NbCuNi6 (Cmmm, orthorhombic), -3% biaxial strain parallel to (001), zero out-of-plane strain by HSE12 => theoretical band gap 0.00 eV
Sr2HfPtO6 (C2/m, monoclinic), +3% biaxial strain parallel to (001), zero out-of-plane strain by DFT (PBEsol) => theoretical band gap 1.57 eV
CdI2-type VI2 (P-3m1), -1.5% uniaxial strain along [1-100] by rVV10 => theoretical band gap 1.04 eV
HfZr2WN4 (P2/m) by HSE06 hybrid DFT => theoretical band gap 0.00 eV
Mn3Co5RuBi3 (Imm2, orthorhombic) by PBEsol+DMFT => theoretical band gap 0.00 eV
Sr2GaGe (Amm2, orthorhombic) by HSE06 hybrid DFT => theoretical band gap 0.00 eV
Sn2STe (C2/m), on the lattice of Ge2STe by HSE06 hybrid DFT => theoretical band gap 0.00 eV
Ta9Sn2Pb (C2/m, monoclinic), biaxially strained by -1.2% in the (100) plane by HSE03+SOC => theoretical band gap 0.00 eV